First-principles data

When Nb2O5 [C2/m] (+3.38% shear strain between [100] and [010]) is calculated with HSE06+BSE, the binding energy of the lowest direct exciton is 0.656 eV, the energy of the lowest bright exciton is 3.594 eV and the refractive index at 589 nm with excitons is 2.208. Experimentally, unstrained Nb2O5 (B, C2/c) has a refractive index of 2.64 (at 632.8 nm).
We ran HSE06 on LaCuAl<sub>4</sub>Ge<sub>2</sub> [R-3m] and found that its density of states within about 0.2 eV of the Fermi level is 0.156 states/eV per atom.
We ran r2SCAN+D3(BJ)-ATM on CdSbO2Cl [C2/m] and found that its formation energy is -1.32 eV/atom.
We ran mTASK on thortveitite-type magnesium pyroarsenate [C2/m] (+2% axial strain in the [010] direction) and found that its calculated smallest direct gap is 5.534 eV.